Calculated properties

compound & symmetry & case & theory & result \\
\hline
EuClF & P4/nmm & 151Eu Mössbauer spectrum & r2SCAN & Eu Mössbauer shift δ (w.r.t. EuF3) -14.6 mm/s; quadrupolar coupling constant at the Eu nucleus 1.14 mm/s; principal component of the electric field gradient at the europium site 0.91 ×10²¹ V/m²; EFG asymmetry (Eu) 0.00 \\
HgYb & Pm-3m & - & r2SCAN & real part of the relative permittivity at 633 nm -7.3; imaginary part of the dielectric function at 633 nm 12 \\